Simulation summary

GaAl<sub>2</sub>NP<sub>2</sub> (Imm2); DFT (r2SCAN); formation energy: -0.71 eV per atom
magnesium cadmium zinc selenide MgCd<sub>2</sub>ZnSe<sub>4</sub> (Cm); DFT (PBEsol); conduction-band effective mass: 0.10 m0